Task: estimate the Quantum ESPRESSO (PBE) result for a 2H-BN voltage-blocking layer 10 µm thick with 5e16 cm-3 doping.
Answer: voltage at breakdown 1460 V, peak breakdown field 6.28 MV/cm and hole impact-ionization threshold Eth 7.11 eV

Q: What does VASP (PBEsol with hybrid band edges) give for diamond (C) containing 10^19.7 B atoms/cm³ after growth at 1700 °C?
A: The log₁₀ of the free-hole density nh in cm⁻³ is 17.65, the acceptor level EA is 0.382 eV and the supersaturation of the dopant is -0.0437 eV.

Q: What does DFT-r2SCAN give for the (21-30) surface of Sc2O2S in P63/mmc?
A: The surface formation energy is 1.1 J m⁻².

Task: estimate the DFT-r2SCAN result for Lu2MgNiCd intermetallic in Amm2, no. 38.
Answer: ΔEf -0.3 eV/atom

Task: estimate the r²SCAN+rVV10 result for the (331) surface of Hf2ReCu in Fm-3m.
Answer: surface formation energy 2.5 J m⁻²

Task: estimate the RPBE energies in a Boltzmann average over cells with 0 to 3 CO result for Ag3Pd/Pd(111), 150 °C.
Answer: CO surface coverage 0.25 ML

Task: estimate the DFT-HSE06 result for Ba2H3Br in P-3m1, no. 164.
Answer: calculated smallest direct band-gap energy Eg,dir 3.43 eV

Task: estimate the r²SCANh result for Bi2MgO6 in P42/mnm.
Answer: net spin moment 0.0 μ_B/atom

Q: What does DFT-r2SCAN give for TlCuZr2Se4 in R3m?
A: The calculated density is 6.63 g/cm^3, the energy above the lowest-energy combination of other phases is 149 meV per atom, the cohesive energy is 4.50 eV/atom and the total density of states (TDOS) at EF is 0.59 per eV per atom.

When TmN (Fm-3m) is measured, the formation enthalpy is -334 kJ/mol (rock salt).
Q: What does DFT-r2SCAN give for thulium mononitride (TmN) in Fm-3m, no. 225?
A: The ΔEf is -2.1 eV/atom.

Q: What does DFT-r2SCAN give for the calcium yttrium sulfide CaY2S3 in I4/mmm, no. 139?
A: The surface energy γ of the lowest-energy face in its most stable termination is 0.48 J m⁻² and the work function ϕ of the energetically favoured termination of the easiest-to-form crystal face is 1.97 eV.

Task: estimate the DFT-r2SCAN result for Ir3Ga in I4/mmm.
Answer: mean atomic volume 14 A^3/atom